Calculated properties

DFT-r2SCAN gives a Pt$_3$Ba electrode on HfO$_2$ (remark: a learned potential made the glass) a work function Φ of the detached electrode of 2.312 eV and a work of separation W$_{sep}$ without relaxation of 1.986 J/m².